formula; symmetry; case; functional; result
Sr2CaBi2Cu2O8; Ccc2; -; r2SCAN+rVV10; calculated Eg (1L) 0.00 eV
Cu2MgSiSeS3; No. 8; (001) surface plane, terminated by a half layer of Cu over 2 S and, on the other side, terminated by a half layer of Cu over SeS; DFT-r2SCAN; "surface energy averaged over both terminations 0.41 J/m²; average isotropic surface stress (positive = tensile) -0.1 N/m"
barium copper telluride (BaCu2Te2); No. 62; (100) surface plane, terminated by Ba over Te; r2SCAN+rVV10; Ba surface-atom displacement along the outward normal, referenced to the slab center -0.63 angstrom
Y3O4Br; No. 63; Mg_Y, 4c position, (x, y, z) = (0, 0.38, 0.25); r2SCAN with HSE06 band edges; photoluminescence linewidth at room temperature for recombination of a conduction-band electron with the defect in charge state 0 0.64 eV
cobalt molybdenum fluoride (CoMoF6); No. 148; (01-12) surface plane, terminated by a half layer of F over 2 F and CoMo; r2SCAN+U; F surface-atom displacement along the outward normal, referenced to the slab center 0.01 angstrom
ordered Ba0.5Ca0.5AuIn; No. 164; (10-10) surface plane, terminated by BaCa over AuIn; DFT-r2SCAN; work function 2.40 eV
Ag2MgGeTe4; No. 121; -; r2SCAN+rVV10; "energy above hull (E_hull) 37 meV atom⁻¹; cohesive energy Ec 3.06 eV/atom; mass per unit volume 5.43 g cm⁻³; DFT+SOC formation energy -0.274 eV/atom"
sodium silicide (NaSi); No. 15; Ga_Si, 8f site at (0.06, 0.2, 0.69); DD-RSH-CAM; "trap level Et − Ev (0/+1) 0.44 eV; trap depth Ec − Et (0/+1) 1.40 eV; trap level Et − Ev (-1/0) 0.80 eV; trap depth Ec − Et (-1/0) 1.04 eV"